When an O atom (neighbours Ga at 1.86 Å (which has 4 O), Zn at 2.02 Å (4 O), In at 2.19 Å (5 O), In at 2.26 Å (6 O); 2.57 Å from the defect) at an O vacancy (charge 0; the missing O was bonded to 2 In, 1 Ga and 1 Zn; nearest metals In at 2.1 Å, Zn at 2.2 Å, In at 2.3 Å, Ga at 2.4 Å and Zn at 3.3 Å) in amorphous InGaZnO4 is calculated with r²SCAN (remark: not checked against measurements; a learned potential made the glass; with the core hole its sign may differ), the ΔEB(O 1s, initial state) with respect to the pristine-film O average is 1.04 eV and the ΔEB(O 1s, initial state) with respect to the same site in the defect-free cell is 0.69 eV.